First-principles data

Substitutional Zn in elemental silicon (charge 0, spin 1, about C3v symmetry, nucleus: Si with 4 Si at 2.35 to 2.36 Å, 6.01 Å from the atom with the most spin, mean of 3 alike) was studied in PBEsol on HSE06 geometries (remark: the ground state is unsure; sensitive to the k-mesh), where its net spin on the atom (in its Voronoi cell) equals 0.020 electrons.